Calculated properties

PET-MAD-S 1.6+D3(BJ) (machine-learned potential) run on gallium aluminum phosphide (Ga2AlP3) (C222, orthorhombic) finished: cell volume per atom = 20 A^3/atom